First-principles data

Within r²SCAN, tetragonal Ca2Au4GaGe3 (space group P-4m2) (+0.5% uniaxial deformation along [001]) is found to have a near-Fermi-level density of states (DOS, window half-width ≈ 0.2 eV) of 0.390 states/eV per atom.
Within LDA, Cs2TaBr6 (space group Fm-3m) is found to have a near-Fermi-level density of states (DOS, window half-width ≈ 0.2 eV) of 0.867 states/eV per atom.
Within r²SCAN, orthorhombic WIr (space group Cmmm) (applied [001]–[100] shear of +1.5%) is found to have a near-Fermi-level density of states (DOS, window half-width ≈ 0.2 eV) of 0.690 states/eV per atom, an average v_F of 4.182 10⁵ m/s, an E_strain of 1.892 meV atom⁻¹ and a σ_shear of 2.654 GPa.
Within LDA, orthorhombic MnPt4Zn3 (space group Pmmm) is found to have a near-Fermi-level density of states (DOS, window half-width ≈ 0.2 eV) of 0.292 states/eV per atom, a spin polarization near the Fermi level of -6.48 % and a maximum spin magnetic moment on a single atom of 3.684 μB.
Within r²SCAN, tetragonal SrAu4Sb4 (space group I4/m) (constrained to the SrAu4Bi4 lattice) is found to have a near-Fermi-level density of states (DOS, window half-width ≈ 0.2 eV) of 0.385 states/eV per atom.
Ba2IrO4 (space group I4/mmm) (+2% biaxial strain in the (001) plane, other dimensions held) was studied in HSE06, where its near-Fermi-level density of states (DOS, window half-width ≈ 0.2 eV) equals 0.435 states/eV per atom, its E_strain equals 12.44 meV atom⁻¹ and its direction-averaged in-plane stress σ_ip (positive for tension) equals 6.035 GPa.
Within WC, tetragonal V2Pt3Zn (space group P4/mmm) is found to have a near-Fermi-level density of states (DOS, window half-width ≈ 0.2 eV) of 0.610 states/eV per atom.
monoclinic AgCl4 (space group C2/m) was studied in rev-vdW-DF2 (remark: doubtful), where its near-Fermi-level density of states (DOS, window half-width ≈ 0.2 eV) equals 0.570 states/eV per atom.
Y3Ga2SnGe (space group Cm) was studied in GGA-PBEsol, where its near-Fermi-level density of states (DOS, window half-width ≈ 0.2 eV) equals 0.588 states/eV per atom.
Within GGA-PBEsol, rhombohedral GeBi2Se4 (space group R-3m) is found to have a near-Fermi-level density of states (DOS, window half-width ≈ 0.2 eV) of 0.432 states/eV per atom.
Within GGA-PBEsol, orthorhombic Sn3SiC (space group Ima2) (at 4 gigapascals) (remark: doubtful) is found to have a near-Fermi-level density of states (DOS, window half-width ≈ 0.2 eV) of 0.292 states/eV per atom.
Within r²SCAN, Sr2Hg2InGa5 (space group C2) is found to have a near-Fermi-level density of states (DOS, window half-width ≈ 0.2 eV) of 0.282 states/eV per atom.
Within N12, rhombohedral BaMgAgGa (space group R3m) (+1.2% uniaxial deformation along [0001]) is found to have a near-Fermi-level density of states (DOS, window half-width ≈ 0.2 eV) of 0.722 states/eV per atom, an average v_F of 3.565 10⁵ m/s and a uniaxial stress (tension positive) of 0.482 GPa.
V2AlC MAX phase (space group P63/mmc) (-2.4% biaxial strain in the (11-20) plane) was studied in r²SCAN, where its near-Fermi-level density of states (DOS, window half-width ≈ 0.2 eV) equals 0.511 states/eV per atom, its E_strain equals 17.32 meV atom⁻¹ and its direction-averaged in-plane stress σ_ip (positive for tension) equals -9.938 GPa.
Within HSE06, trigonal Nb4Al3Mo2 (space group P-3m1) is found to have a near-Fermi-level density of states (DOS, window half-width ≈ 0.2 eV) of 0.585 states/eV per atom, a C11 of 246.2 GPa, a C12 of 174.0 GPa, a C13 of 117.9 GPa, a C33 of 333.2 GPa and a C44 of 38.62 GPa.
Within r²SCAN-L, Pd4In (space group Imma) is found to have a near-Fermi-level density of states (DOS, window half-width ≈ 0.2 eV) of 0.699 states/eV per atom.